Simulation summary

With PBEsol on HSE06 geometries, we obtain for a Nb_Zr-Hf_Zr pair in m-ZrO2 (charge -1, spin 1, about C1 symmetry, nucleus: O with 2 Zr at 2.01 to 2.09 Å and 1 Nb at 2.14 Å, 2.14 Å from the atom with the most spin) a ¹⁷O hyperfine coupling (Axx + Ayy + Azz)/3 of 3.58 MHz, an anisotropic ¹⁷O hyperfine coupling constant b (A∥ = a + 2b) of -1.15 MHz, a ¹⁷O quadrupolar coupling constant CQ of -1.46 MHz and a spin-up minus spin-down electron count in the atom's Voronoi cell of 0.069 electrons.
Calculations on the band of the O-H stretch of hydrogen-bonded OH bonded to Al and Si (one mode per cell) at the reacting site after the step Al-O-H* + HfCl4 → Al-O-HfCl3* + HCl (earlier: AlMe3 monomer binds at O-H and loses Me as CH4, then H2O replaces the grafted group's Me with OH, releasing CH4 (twice)) on SiO2(101) (α-cristobalite, 4.9 single silanols/nm²) (A_cell = 1.6 nm²) with r²SCAN+rVV10 (remark: such values missed their lab check in r2SCAN+rVV10; the product may have lower forms; rough for a hydrogen-bonded group) yield an anharmonic frequency (Morse estimate) of 2841 cm^-1.